DFT results

rev-vdW-DF2 gives trigonal Se (P3121) (+2.25% shear strain between [0001] and [1-100]) (remark: doubtful: it relaxed to a cell whose proportions differ from the given one's by over 8%) an energy relative to the unstrained structure of 1.389 meV per atom and a stress in shear of 0.798 GPa.
r2SCAN predicts that Ti2MnIn (P4/mmm) (at 2 GPa) has a density of states N(E) averaged over approximately E_F ± 0.2 eV of 0.402 states/eV per atom and an avg. Fermi velocity v_F of 2.601 10⁵ m/s.
TPSS predicts that Cd2Na2AsP (P-4m2) has a theoretical VBM–CBM gap of 0.0 eV.
r2SCAN+D3(BJ) gives C12H12O4 (C2/m) (at 3 GPa) a d_max from H to its first coordination shell of 1.086 Å and a relative change in volume ΔV/V_0 of -12.15 %.
DSH gives Sn4H8N2S2 (C2/c) (-2% biaxial strain in the (001) plane) a theoretical VBM–CBM gap of 3.2 eV.
MS-PBEl predicts that MgIrAgIn (F-43m) has a density of states N(E) averaged over approximately E_F ± 0.4 eV of 0.391 states/eV per atom.
SevenNet-l3i5 (machine-learned potential) gives Ta3CrAl2C2 (P3m1) (+2% biaxial strain in the (0001) plane) an energy relative to the unstrained structure of 10.01 meV per atom and an average of the two in-plane principal stresses (tension taken as positive) of 5.649 GPa.
r2SCAN gives IrB (iridium monoboride) (Cmcm) (-1.5% biaxial strain in the (010) plane) an atomic volume of 11 Å3/atom.
PBEsol gives AuCuNi6 (P2/m) a formation enthalpy of 0.1 eV/atom.
r2SCAN predicts that NiPtFe2N (P4/mmm) (at 5 GPa) has a total magnetic moment per atom of 1.3 μB/atom.
LDA predicts that InAuPd2 (P4_2/mmc) (remark: doubtful: it includes the strain energy of another functional's geometry) has a formation enthalpy of -0.4 eV/atom.
PBEsol predicts that ZnMn3Ge2 (P6/mmm) (on the lattice of Mn3SnGe2) has a total magnetic moment per atom of 1.1 μB/atom.
r2SCAN predicts that PbHSeBr (P63mc) has a Hill shear modulus of 3.85 GPa, a polycrystalline Young's modulus (Hill) of 10.66 GPa, an elastic modulus C11 of 27.31 GPa, an elastic modulus C12 of 25.18 GPa and an elastic modulus C13 of 4.85 GPa.
r2SCAN+D3(BJ) gives SNF (P-42_1c) (at 2 GPa) a strong-absorption onset (α = 10 μm⁻¹) of 4.546 eV, a reflectance R at λ = 589 nm of 11.44 %, a refractive index at 589 nm of 2.022, a k (589 nm) of 0.000, a refractive index at 193 nm of 2.201 and a k (193 nm) of 0.719.
revM11 gives Ga2Rb2As2O (C2/m) a theoretical minimum direct band gap of 6.099 eV and a median optical transition energy of 9.941 eV.
LDA predicts that Ag2GeS3 (Cmc2_1) (+2.4% biaxial strain in the (100) plane) has a hole effective mass (harmonic mean over directions) of 1.078 m0.
HSE06+D3 predicts that GaS (gallium(II) sulfide) (R-3m) has an effective mass of electrons of 0.52 m0.
TASK predicts that Ga3Al3S6TeSe2 (Cm) (+2% biaxial strain in the (001) plane) has a hole effective mass (harmonic mean over directions) of 0.885 m0.
r2SCAN predicts that ZrCo2Ge3 (I4/mmm) (-3% biaxial strain in the (001) plane) has a theoretical VBM–CBM gap of 0.0 eV.
optB88-vdW predicts that Sc2MgTe4 (R-3m) has an atomic volume of 29 Å3/atom.
rVV10 gives Ne (Fm-3m) an effective mass of electrons of 0.77 m0. Experimentally, Ne (solid, Fm-3m) has an electron mass of 0.5 m_e (from Wannier series of CH3I impurity, impurity exciton spectra).
MS0 predicts that Ni6GaSi (P4/mmm) (remark: doubtful: it includes the strain energy of another functional's geometry) has a formation enthalpy of -0.4 eV/atom.
PBEsol gives Zn3FeY4 (P4/mmm) a theoretical VBM–CBM gap of 0.0 eV.
HSE06 gives Mo2V3Al2 (C2/m) (on the lattice of Hf2V3Mo2) a theoretical VBM–CBM gap of 0.0 eV.
PBEsol predicts that ZrNi2Si (P63/mmc) has a formation enthalpy of -0.8 eV/atom.
HSE06 predicts that HgAg2SiSe3Te (Cm) (+0.75% biaxial strain in the (010) plane) has a theoretical minimum direct band gap of 0.856 eV, an energy relative to the unstrained structure of 0.680 meV per atom and an average of the two in-plane principal stresses (tension taken as positive) of 0.584 GPa.
LDA gives Fe3B2 (P4/mbm) a density of states N(E) averaged over approximately E_F ± 0.2 eV of 0.868 states/eV per atom, a spin polarization near the Fermi level of -27.23 % and a max. atomic spin moment m_s of 1.740 μB.
HSE06 predicts that Au2NaK3As2 (Pm) (at 4 GPa) has a d_max from As to its first coordination shell of 2.491 Å and a relative change in volume ΔV/V_0 of -11.93 %.
GW (G0W0@HSE06) gives In2ScAlO6 (C2/m) a theoretical minimum direct band gap of 3.674 eV.
PBEsol predicts that VTi2HfO8 (C222) (+0.8% biaxial strain in the (100) plane) has a density of states N(E) averaged over approximately E_F ± 0.4 eV of 0.328 states/eV per atom, a spin polarization near the Fermi level of 86.88 %, a max. atomic spin moment m_s of 0.884 μB, an energy relative to the unstrained structure of 0.821 meV per atom and an average of the two in-plane principal stresses (tension taken as positive) of 1.602 GPa.
MACE-MPA-0 (machine-learned potential) predicts that InCoFe (I4mm) has a bulk modulus B_0 of 118 GPa.
LDA gives MgMoN2 (P63/mmc) (+0.5% uniaxial strain along [11-20]) a theoretical minimum direct band gap of 1.585 eV.